tetragonal Pd₇InSi₂ [I4/mmm] | r²SCAN | ρ: 9.79 g/cm3 | E_hull (compound itself excluded from the hull): 1 meV atom⁻¹ | cohesive energy: 4.68 eV atom⁻¹ | DOS(EF): 0.29 per eV per atom
cubic Pb₈Zr₇NbO₂₄ [Pm-3m] | r2SCANh | ρ: 8.12 g/cm3
AgHg2AlSe4 [I-42m] | r²SCAN | ρ: 6.55 g/cm3 | E_hull (compound itself excluded from the hull): 8 meV atom⁻¹ | cohesive energy: 2.68 eV atom⁻¹
rhombohedral La₂BiTe [R-3m] | r2SCAN+rVV10 | ρ: 7.27 g/cm3 | E_hull (compound itself excluded from the hull): -1 meV atom⁻¹ | cohesive energy: 4.97 eV atom⁻¹ | DOS(EF): 0.46 per eV per atom
tetragonal ScVGe [I4/mmm], no spin | r2SCAN+rVV10 | ρ: 5.53 g/cm3 | cohesive energy: 5.06 eV atom⁻¹ | DOS(EF): 1.051 per eV per atom
AgHgS [P21/c] | r²SCAN | ρ: 7.90 g/cm3 | E_hull (compound itself excluded from the hull): 46 meV atom⁻¹ | cohesive energy: 2.21 eV atom⁻¹
orthorhombic Ru₆₃Sb [Fmm2] | r²SCAN | ρ: 12.39 g/cm3 | E_hull (compound itself excluded from the hull): 20 meV atom⁻¹ | cohesive energy: 6.22 eV atom⁻¹ | DOS(EF): 0.74 per eV per atom
cubic DyPdCu₄ [F-43m] | r²SCAN | ρ: 10.15 g/cm3 | E_hull (compound itself excluded from the hull): -30 meV atom⁻¹ | DOS(EF): 0.62 per eV per atom
CuZn3Ni36O40 [P-1] | r2SCANh | ρ: 6.90 g/cm3 | E_hull (compound itself excluded from the hull): 15 meV atom⁻¹
orthorhombic La₂Ni₂Zn [Immm] | BEEF-vdW | ρ: 7.18 g/cm3 | DOS(EF): 0.92 per eV per atom
V3Mo2O12 [Pbcn] | r²SCAN | ρ: 3.33 g/cm3 | E_hull (compound itself excluded from the hull): 34 meV atom⁻¹ | cohesive energy: 5.84 eV atom⁻¹ | DOS(EF): 0.21 per eV per atom
rhombohedral Li₃Ga₇ [R-3m] | r2SCAN+rVV10 | ρ: 4.88 g/cm3 | E_hull (compound itself excluded from the hull): 32 meV atom⁻¹ | cohesive energy: 2.84 eV atom⁻¹ | DOS(EF): 0.36 per eV per atom
tetragonal CuMg₃O₄ [I4/mmm] | r²SCAN | ρ: 4.51 g/cm3 | E_hull (compound itself excluded from the hull): 44 meV atom⁻¹ | cohesive energy: 4.93 eV atom⁻¹
Ba4As3 [I-43d] | r²SCAN | ρ: 5.17 g/cm3 | E_hull (compound itself excluded from the hull): 46 meV atom⁻¹ | cohesive energy: 3.70 eV atom⁻¹ | DOS(EF): 1.17 per eV per atom
tetragonal TaPt₁₂Al₃ [P4/mmm] | r²SCAN | ρ: 18.07 g/cm3 | E_hull (compound itself excluded from the hull): 2 meV atom⁻¹ | cohesive energy: 6.17 eV atom⁻¹ | DOS(EF): 0.45 per eV per atom
orthorhombic strontium orthostannate [Pbam] | r²SCAN | ρ: 5.73 g/cm3 | E_hull (compound itself excluded from the hull): 36 meV atom⁻¹ | cohesive energy: 5.21 eV atom⁻¹
rhombohedral ZnAlPSe [R3m] | r²SCAN | ρ: 3.91 g/cm3 | E_hull (compound itself excluded from the hull): 9 meV atom⁻¹ | cohesive energy: 3.53 eV atom⁻¹
LaInS3 [Pnma] | r²SCAN | ρ: 5.23 g/cm3 | E_hull (compound itself excluded from the hull): 20 meV atom⁻¹ | cohesive energy: 4.67 eV atom⁻¹; vs experiment: LaInS3 (orthorhombic, Pbam): density 4.71 g/cm³ (X-ray density)
rhombohedral Ti₃Ir₃Al₂ [R3m] | GGA-PBEsol | ρ: 11.21 g/cm3 | E_hull (compound itself excluded from the hull): 46 meV atom⁻¹ | DOS(EF): 0.32 per eV per atom
monoclinic LuWO₄ [P2/c] | r2SCAN+U | ρ: 9.93 g/cm3 | E_hull (compound itself excluded from the hull): 9 meV atom⁻¹
rhombohedral InGeSe₃ [R-3] | r2SCAN+rVV10 | ρ: 5.52 g/cm3 | E_hull (compound itself excluded from the hull): -44 meV atom⁻¹ | cohesive energy: 3.48 eV atom⁻¹
monoclinic Pb₂CdRuO₆ [C2/m] | r²SCAN | ρ: 8.91 g/cm3 | E_hull (compound itself excluded from the hull): 49 meV atom⁻¹ | cohesive energy: 4.17 eV atom⁻¹ | DOS(EF): 0.20 per eV per atom
triclinic La₂₇Pt₁₇Pb [P1] | r²SCAN | ρ: 9.45 g/cm3 | E_hull (compound itself excluded from the hull): 29 meV atom⁻¹ | cohesive energy: 5.59 eV atom⁻¹ | DOS(EF): 0.95 per eV per atom
orthorhombic HfZr₂Bi₃ [Cmcm] | r²SCAN | ρ: 10.90 g/cm3 | E_hull (compound itself excluded from the hull): -9 meV atom⁻¹ | cohesive energy: 4.51 eV atom⁻¹ | DOS(EF): 0.58 per eV per atom